α-cristobalite SiO2(101) with 4.9 single silanols per nm², band of the Si-O stretch of OH bonded to Si (the lower in wavenumber of 2 such; 2 modes per cell) at the reacting site after the step O-H* + Mo(NMe2)4 → O-Mo(NMe2)3* + HNMe2, 1.6 nm² cell; rev-vdW-DF2 (remark: the product may have lower forms); mean bond length ⟨r⟩ of the stretching bonds: 1.643 Å
a free-standing (001) film of 2 cation layers cut from polar orthorhombic (Pca21) HfO2, polar axis c, 1×2 cell, with 1 × (O²⁻ added on the positive face and O²⁻ taken off on the negative face) per 52 Å² cell, faces named by its polarization as cut; r²SCAN+rVV10 (remark: not checked against measurements; the film left that phase as it relaxed, and what it became depends on the search); expansion (+) or contraction (−) of the 1–2 cation layer spacing relative to bulk (numbering starts at the face the polarization points toward): -10.6 %